Simulation summary

1. monoclinic Mg1 Mn3 Mo4 O16 (P2): r2SCAN+U shear modulus 40 GPa, modulus of elasticity 108 GPa
2. Li3Hf9N11 (P63mc): r²SCAN theoretical density 11.48 g/cm^3, decomposition energy (negative if stable) 47 meV per atom, cohesive energy 6.72 eV atom⁻¹, Fermi-level density of states 0.12 per eV per atom
3. TaNi12Ge3 (P4/mmm): GGA-PBEsol shear modulus 100 GPa, modulus of elasticity 261 GPa
4. (421)-oriented orthorhombic Mo2 P1 surface (Pnnm): r²SCAN E_surf 1.9 J m-2